Computed values

Crystal, Method, "d_min(Al–Zr), adsorbate Al to surface Zr [angstrom]", Shortest aluminum-aluminum bond from adsorbate to surface [angstrom], "d_min(Cl–Al), adsorbate Cl to surface Al [angstrom]", d(Al–C) in the adsorbate [angstrom], Longest C-C bond length in the adsorbate [angstrom], d(Al–Cl) in the adsorbate [angstrom]
Al(CH3CH(CH2)CH3)Cl adsorbed on Al-terminated D023-ZrAl3(110), rev-vdW-DF2, 2.80, 2.86, 2.39, 1.99, 1.54, 2.39